Simulation summary

Calculations on InTeCl (No. 14) with r²SCAN+rVV10 yield an average volume per atom of 32 Å³/atom.

Calculations on YZnGa (P-6m2) with DFT-r2SCAN yield an average volume per atom of 20 Å³/atom.

With DFT-r2SCAN, we obtain for TiB (No. 141) a bulk elastic modulus of 217 GPa.

Calculations on Fe3Te3O14 (No. 1) with r²SCAN+U yield a ρ of 5.88 g/cm³ and a ΔE vs. competing phases of 112 meV/atom.

Calculations on RbUF4 (No. 62) with DFT-r2SCAN (remark: the magnetic order is undecided) yield a largest atom-resolved magnetic moment of 2.48 μB, a saturation magnetization of 0.00 T and a magnetic energy difference ΔE = E_other − E_FM (lowest-energy other order) of -1 meV per magnetic atom.

Calculations on Na2TeI6 (R-3) with rev-vdW-DF2 yield an average volume per atom of 38 Å³/atom.

With DFT-r2SCAN, we obtain for BaLa2CoS5 (No. 140) a theoretical minimum direct band gap of 1.38 eV.

Calculations on LiBaVS4 (No. 23) with DFT-PBE yield a ρ of 2.95 g/cm³ and an E_coh per atom of 4.36 eV/atom.

With DFT-PBE, we obtain for Zr2PdAu3Zn2 (No. 129) a magnetization M of 0.0 Bohr magnetons per atom.

With r²SCAN+rVV10, we obtain for LiAgF3 (Cc) a ρ of 4.77 g/cm³ and an E_coh per atom of 3.51 eV/atom.

Calculations on CuAu3S4 (No. 12) with r²SCAN+rVV10 yield a formation enthalpy of -0.1 eV/atom.

When YB4 (P4/mbm) is measured, the formation enthalpy is -261.7 kJ/mol, or -0.5425 eV/atom (UB4 type, 298 K, reaction calorimetry with Pt). With DFT-r2SCAN, we obtain for YB4 (P4/mbm) a formation enthalpy of -0.7 eV/atom.